| Compound | System | Functional | Remark | Result |
|---|---|---|---|---|
| reaction Mo(CO)4* → Mo(CO)3* + CO* on Mo/Si-terminated tetragonal MoSi2(110) | - | harmonic transition-state theory on rev-vdW-DF2 | this method missed its lab check on barriers | lg(k_rev/s⁻¹) at 300 °C, site-normalised, unit coverages 10.0 |
| the reaction Ir(hfac)(CO)2* → Ir(CF3C(O)CC(CF3)O)(CO)2* + H* on Ir(211) precovered with 5.5 CH3 per nm² | 1.82 nm² cell, hfac: hexafluoroacetylacetonate | harmonic transition-state theory on rev-vdW-DF2 | this method missed its lab check on clean surfaces' barriers; may be too fast, as any rise to the separated fragments isn't counted | log10 kf(200 °C) in s⁻¹ 6.4; log10 kf(300 °C) in s⁻¹ 7.6; log10 kf(400 °C) in s⁻¹ 8.5; log10 of the probability of reaction per impinging gas molecule at 300 °C, provided the layer does not block it 0.0 |
| bare Cu(111) | band of the Mo-C stretch of C bonded to Mo and O (one mode per cell) at the reacting site after the step Mo(CO)6 → Mo(CO)5* + CO*, 0.9 nm² cell | rev-vdW-DF2 | such values missed their lab check in r2SCAN+rVV10; the product may have lower forms | harmonic vibrational frequency 396 1/cm |
| pristine Rh(111) | ordered monolayer of the phosphonic acid C11H25O4P (R-PO(OH)2 → RPO3H* + ½ H2, R = 11-hydroxyundecyl), molecular coverage 4.6 nm⁻², 2 per periodic cell | rev-vdW-DF2 | this kind of calculation missed its lab check; such tilts were far too large | average tilt of the tails away from the perpendicular to the surface 35.5 degrees |